r2SCAN on HSE06 geometries run on wurtzite GaN (space group P63mc), Ca on Ga's site next to Sn on Ga's site, charge +1, spin 1/2, about C1 symmetry, nucleus: Ga with 4 N at 1.92 to 1.95 Å, 1.95 Å from the atom with the most spin finished: quadrupole coupling eQVzz/h of ⁶⁹Ga = 17.0 MHz, net spin on the atom (in its Voronoi cell) = -0.008 electrons
DFT-HSE06 run on β-Ga₂O₃, (V(O)–Ca(Ga)) defect complex, charge +2, spin 1/2, on the Ga site with 4 O at a mean 1.84 Å and the O site with 3 Ga at a mean 1.91 Å, about C1 symmetry, nucleus: Ga with 4 O at 1.83 to 1.86 Å, 3.36 Å from the atom with the most spin finished: quadrupole coupling eQVzz/h of ⁶⁹Ga = 16.0 MHz, field-gradient asymmetry η = 0.73, net spin on the atom (in its Voronoi cell) = -0.002 electrons, net s spin on the atom (in its PAW sphere) = -0.001 electrons, net p spin on the atom (in its PAW sphere) = -0.001 electrons, net d spin on the atom (in its PAW sphere) = 0.001 electrons